Calculated properties

At the r²SCAN+rVV10 level, interstitial H in GaAl2As3 (Cc) shows an interstitial hydrogen binding energy of -1.90 eV, a V(host + one H atom) − V(host) of -0.4 Å3 and a ΔM_tot of the cell on adding one H atom of 0.00 Bohr magnetons.

At the DFT-HSE06 level, Nd2Ti2O7 (Fd-3m) (remark: 4f levels left out) shows a theoretical Eg of 4.47 eV.

According to DFT-r2SCAN, a neutral missing O atom (VO) in SrMnSiO5 (P-1, #2) has a change in net spin moment caused by a single vacancy of 0.00 Bohr magnetons.

According to r²SCAN+U, Li4Mn2TiSnO8 (P2221, #17) has a formation enthalpy of -2.33 eV atom⁻¹.

At the DFT-r2SCAN level, Zr6Pd16Ga7 (Fm-3m, #225) shows a shear elastic modulus of 59 GPa and a Young's modulus E of 158 GPa.

According to DFT-r2SCAN, Ti5Re3OsPd (Pm, #6) has a formation enthalpy of -0.60 eV atom⁻¹.

At the DFT-r2SCAN level, KAgHfTe2S (Pnma) shows a total magnetic moment per atom of 0.00 μ_B/atom.

At the DFT-r2SCAN level, LaNiSi (P213, #198) shows a shear elastic modulus of 28 GPa and a Young's modulus E of 77 GPa.

According to r²SCAN+rVV10, MgHgIn4Se8 (Pm, #6) has a crystallographic density Dx of 5.68 g/cm³, a formation energy with respect to competing phases of 14 meV per atom and a cohesive energy of 3.22 eV atom⁻¹.

At the HSEsol level, Ca7Ta16PoO48 (Fmm2) shows a formation enthalpy of -3.02 eV atom⁻¹.

At the DFT-r2SCAN level, DyCo2B2 (I4/mmm, #139) shows a crystallographic density Dx of 8.62 g/cm³, a formation energy with respect to competing phases of -44 meV per atom and a density of states at the Fermi energy of 0.28 per eV per atom.

According to r²SCAN+rVV10, K2VSbSe2S3 (Ama2, #40) has a crystallographic density Dx of 3.22 g/cm³, a formation energy with respect to competing phases of 45 meV per atom and a cohesive energy of 3.66 eV atom⁻¹.

According to r²SCAN+rVV10, the (023) surface of LaI2Cl (Cmcm, #63) has a γ_surf of 0.16 J m⁻².

At the DFT-r2SCAN level, the (103) surface of TiBe8Ge7P16 (P-4, #81) (remark: may be polar) shows a γ_surf of 1.17 J m⁻².

At the derived from HSE06, and from the study of self-trapping (r²SCAN+rVV10, with the carrier's self-interaction removed), with any spin-orbit correction level, Rb2CO3 (P21/c, #14) shows a theoretical band gap (including any spin-orbit correction) minus the self-trapped hole level depth of 3.85 eV.

At the DFT-r2SCAN level, the (0001) surface of Pt5In3 (R3m, #160) shows a γ_surf of 1.02 J m⁻².